Computed values

Task: estimate the r²SCAN result for Cu₂Se₃Y (C2/m, No. 12).
Answer: nearest neighbours (Cu–Se) 2.38 Å and nearest neighbours (Y–Se) 2.76 Å

Task: estimate the r2SCAN+rVV10 result for Rb2ScGaI6 (R-3).
Answer: nearest neighbours (Sc–I) 2.89 Å, nearest neighbours (Ga–I) 3.16 Å and nearest neighbours (Rb–I) 3.65 Å

Task: estimate the r2SCAN+rVV10 result for Br₄Cs₂I₂Se (I4/mmm, No. 139).
Answer: nearest neighbours (Se–Br) 2.59 Å, nearest neighbours (I–I) 2.92 Å and nearest neighbours (Cs–Br) 3.79 Å

Q: What does r²SCAN give for PSeY₂ (I4₁/amd, No. 141)?
A: The nearest neighbours (Y–P) is 2.75 Å and the nearest neighbours (Y–Se) is 2.86 Å.